When fluorinated bixbyite In2O3(111), with 3.4 bridging F per nm², after replacing 3.4 O per nm² by 2 F each (1.78 nm² cell) is calculated with r2SCAN+rVV10 (remark: a rebuilt layer, which a real surface needn't reach), the Q_Bader (mean) of added F bound to 3 In is -0.78 e and the d_F-In (avg.), added F bound to 3 In is 2.293 Å.
We ran r2SCAN+rVV10 on Si(110), with one H on each top Si atom, after replacing 4.8 H per nm² by F (1.25 nm² cell) and found that its Q_Bader (mean) of added F bound to 1 Si is -0.88 e and its d_F-Si (avg.), added F bound to 1 Si is 1.615 Å.
When HF-adsorbed aminated monoclinic HfO2(001) (1.9 HF/nm² on a surface with 3.8 bridging NH2/nm² and 3.8 bridging OH/nm²) (1.05 nm² cell) is calculated with r2SCAN+rVV10 (remark: a rebuilt layer, which a real surface needn't reach; the starting surface has a lower form), the Q_Bader (mean) of added F bound to 2 Hf is -0.78 e and the d_F-Hf (avg.), added F bound to 2 Hf is 2.155 Å.